Calculated properties

We ran r2SCAN on Ni₆SnS₂ (I4mm) and found that its field gradient Vzz (Sn) is 0.37 ×10²¹ V/m² and its field gradient's asymmetry (Sn) is 0.08.
We ran r²SCAN+U+rVV10 on Mg₂CoCl₆ (P3̄1m) and found that its field gradient Vzz (Mg) is 0.26 ×10²¹ V/m², its field gradient's asymmetry (Mg) is 0.00, its quadrupole coupling size (Mg) is 1.27 MHz, its highest NQR line (Mg) is 0.382 MHz, its field gradient Vzz (Co) is 8.74 ×10²¹ V/m² and its field gradient's asymmetry (Co) is 0.00.
We ran r2SCAN on AmPd₂ (Fd3̄m) and found that its field gradient Vzz (Am) is 0.00 ×10²¹ V/m², its field gradient Vzz (Pd) is -12.1 ×10²¹ V/m², its field gradient's asymmetry (Pd) is 0.00, its quadrupole coupling size (Pd) is 193 MHz and its highest NQR line (Pd) is 57.9 MHz.
When orthorhombic Pr₂SiO₄Te is calculated with r2SCAN, the field gradient Vzz (Si) is 2.28 ×10²¹ V/m², the field gradient's asymmetry (Si) is 0.11, the field gradient Vzz (Te) is 6.49 ×10²¹ V/m² and the field gradient's asymmetry (Te) is 0.03.